DFT results

When the etch step I2(g) → I (on its neighbour I) + I (on the site's own Ge), with the surface's Ge-I parted, which frees I2 (the first reaction of I2 near the Ge-Si back bond of (*Si)GeI3) on Si(111) terminated with one H per outermost Si atom (1.15 nm² cell) is calculated with HSE06-D3(BJ)//r2SCAN+rVV10 (remark: not checked against measurements), the initial-state adsorption energy E_ads (negative values indicate binding) is -0.75 eV and the energy of reaction, separated reactants to product is -0.72 eV.

When the reaction SnCl2(g) → SnCl2* (addition to dangling bonds; the Sn atom bridges the two sites) at neighbouring atoms of two dimers in one row (bare Ge and bare Ge) on adsorbate-free Si(001)-(2×1) (2.36 nm² cell) is calculated with HSE06-D3(BJ)//r2SCAN+rVV10 (remark: not checked against measurements; one of the step's bonds has already formed), the binding energy before reaction (negative if bound) is -2.57 eV.

We ran RPBE//r2SCAN+rVV10 on the etch step (*O)3SiF + CF2(g) → (*O)2SiF-CF2-*O (CF2 inserting into the Si-O back bond) on (101)-oriented α-cristobalite SiO2 with 4.9 single surface silanol groups per square nanometer (1.63 nm² cell) (remark: not checked against measurements) and found that its binding energy of the reactant to the surface (negative if bound) is -0.12 eV and its relative energy of the product (separated reactants = 0) is 0.00 eV.

When the reaction SiH2Cl2(g) → SiH2Cl* + Cl* (dissociative adsorption; the two halves go to facing atoms of two dimer rows) at whichever two nearby dimer atoms give the lowest path (bare Ge and bare Ge) on adsorbate-free Ge(001)-(2×1) (2.56 nm² cell) is calculated with HSE06-D3(BJ)//r2SCAN+rVV10 (remark: not checked against measurements), the binding energy before reaction (negative if bound) is -0.72 eV and the product energy referenced to the separated reactants is -1.29 eV.

We ran RPBE//r2SCAN+rVV10 on the reaction O-H* + Zr(NMe2)4 → O-Zr(NMe2)3* + HNMe2 (first ligand exchange) on hydroxyl-terminated α-Al2O3(0001), 15.3 bridging OH per nm² (1.37 nm² cell) (remark: not checked against measurements) and found that its binding energy before reaction (negative if bound) is 1.25 eV, its overall reaction energy, from separated reactants to separated products is -0.19 eV and its reaction energy from separated reactants to adsorbed products, before desorption is 1.17 eV.